Computed values

DFT (PBEsol) gives CsLaCdTe$_{3}$ in Cmcm, No. 63 (+0.75% uniaxial strain along [100]) a ΔE vs. the undeformed cell of 0.225 meV/atom and a σ (uniaxial, tension positive) of 0.279 GPa.

DFT (r2SCAN) gives Y$_{5}$PAs$_{4}$ in Immm, No. 71 (+2.4% biaxial strain in the (001) plane) an atomic volume of 25 Å^3/atom.

hybrid DFT (HSE06) gives Ba4Si2N4Br2ICl in P1 an atomic volume of 28 Å^3/atom.

DFT (r2SCAN) gives NiCu$_{3}$Al$_{4}$ in Cmmm, No. 65 a DOS within ~0.2 eV of E$_{F}$ of 0.160 states/eV per atom.

SCAN+rVV10 predicts that Sc2HfZr3Zn6 in I4mm (+2% biaxial strain in the (001) plane) has a DOS within ~0.4 eV of E$_{F}$ of 0.662 states/eV per atom.

MS1 gives Zn$_{2}$HfSe$_{4}$ in I$\bar{4}$2m, No. 121 an atomic volume of 26 Å^3/atom.

HISS+SOC predicts that TaAg$_{2}$Al$_{2}$Ge in I4/mmm, No. 139 (on the lattice of TaNi2Al2Ge) has a DOS within ~0.4 eV of E$_{F}$ of 0.342 states/eV per atom.

PET-OMat-S+D3(BJ) (machine-learned potential) predicts that BiZnPTe in R$\bar{3}$m, No. 166 has an atomic volume of 25 Å^3/atom.

rev-vdW-DF2 gives beta-TeO2 in Pbca (-4.5% biaxial strain in the (001) plane) (remark: doubtful) a directional harmonic mean hole mass ⟨1/m$_{h}$*⟩⁻¹ of 0.811 mₑ.

r²SCAN+rVV10 gives CrGeO$_{3}$ in Pmma, No. 51 (no spin) a DOS within ~0.2 eV of E$_{F}$ of 0.451 states/eV per atom and a ΔE vs. ferromagnetic start of 1509 meV per Cr atom.

hybrid DFT (HSE06) predicts that BaSr$_{4}$Sc in Amm2, No. 38 has a formation energy of 0.3 eV/atom.

DFT (LDA) predicts that GeH$_{4}$ (germane) in P2$_{1}$2$_{1}$2$_{1}$, No. 19 has a calculated E$_{g}$ (direct) of 5.273 eV.

SevenNet-l3i5 (machine-learned potential) gives AgSc$_{4}$AlSe$_{8}$ in P$\bar{4}$2m, No. 111 (+2.4% uniaxial strain along [100]) a ΔE vs. the undeformed cell of 0.914 meV/atom and a σ (uniaxial, tension positive) of 0.417 GPa.

AM05+U predicts that LiCaBN$_{2}$ in I$\bar{4}$m2, No. 119 has a Voigt–Reuss–Hill shear modulus of 13.00 GPa, a Young's modulus E in the Hill approximation of 36.46 GPa, an elastic stiffness constant C$_{11}$ of 75.36 GPa, an elastic stiffness constant C$_{12}$ of 61.67 GPa and an elastic stiffness constant C$_{13}$ of 47.64 GPa.

PBEsol+SOC predicts that CoPd in Pmma, No. 51 (+3% biaxial strain in the (001) plane) has a total magnetic moment per atom of 1.1 Bohr magnetons per atom. When unstrained CoPd (Fm-3m) is measured, the saturation moment per atom is 1.16 μB (extrapolated to 0 K and infinite field, magnetic induction).

HSEsol predicts that C$_{4}$H$_{10}$Br$_{2}$CuN$_{10}$ in P$\bar{1}$, No. 2 (at 2 GPa) (remark: doubtful) has a directional harmonic mean hole mass ⟨1/m$_{h}$*⟩⁻¹ of 2.253 mₑ.

TASK predicts that H4GeNCl3 in R3 (on the lattice of H4SnNCl3) has a calculated E$_{g}$ (direct) of 4.266 eV.

SCAN predicts that Sc$_{2}$PAs in P6$_{3}$/mmc, No. 194 has an atomic volume of 20 Å^3/atom.

hybrid DFT (HSE06) predicts that PtCu$_{5}$Al in R3m, No. 160 has a DOS within ~0.2 eV of E$_{F}$ of 0.279 states/eV per atom.

PET-OMat-S (machine-learned potential) predicts that TaRh in Pmma, No. 51 has an atomic volume of 16 Å^3/atom.

DFT (PBEsol) predicts that AgC2N3 in Pnma (+1.2% biaxial strain in the (100) plane) (remark: doubtful) has a directional harmonic mean hole mass ⟨1/m$_{h}$*⟩⁻¹ of 1.234 mₑ.

DFT (r2SCAN) predicts that Ba$_{2}$Bi$_{2}$O$_{5}$ in Ima2, No. 46 has an atomic volume of 20 Å^3/atom.

PET-OMat-S (machine-learned potential) predicts that FeCoB$_{2}$ in P2$_{1}$/m, No. 11 (P21/m order with 60% unlike pairs) has an atomic volume of 8 Å^3/atom.

SevenNet-0 (machine-learned potential) predicts that TaWIr$_{6}$ in P$\bar{6}$m2, No. 187 (+2% biaxial strain in the (0001) plane) has an atomic volume of 15 Å^3/atom.